We ran transition-state theory on optB88-vdW//r²SCAN+rVV10 (no better than guessing on published processes) on the initial uptake of tricarbonyl(trimethylenemethane)ruthenium after the inhibitor butanethiol (100 Pa; a full layer wherever it stays) on bare (100)-oriented TiN relative to amorphous Si3N4 with surface group densities of 4.3 nm⁻² for NH2 and 4.3 nm⁻² for NH (p_precursor = 10 Pa) (remark: r2SCAN+rVV10 missed its lab check on sticking probabilities; first steps on ideal surfaces, not a film's selectivity; one patch of a glass that a learned potential made; the limits are for a further step that takes 1 s or no time; the slab has a lower form; this approach missed its lab check on selectivity; uptake on TiN(100) may be too low) and found that its lower limit of lg(r_TiN(100)/r_Si3N4) at 150 °C is -55.7, its lower limit of lg(r_TiN(100)/r_Si3N4) at 250 °C is -45.4, its lower limit of lg(r_TiN(100)/r_Si3N4) at 350 °C is -38.5, its upper limit of the base-10 logarithm of the uptake rate on TiN(100) relative to Si3N4 at 150 °C is -50.9, its upper limit of the base-10 logarithm of the uptake rate on TiN(100) relative to Si3N4 at 250 °C is -40.1 and its upper limit of the base-10 logarithm of the uptake rate on TiN(100) relative to Si3N4 at 350 °C is -34.0.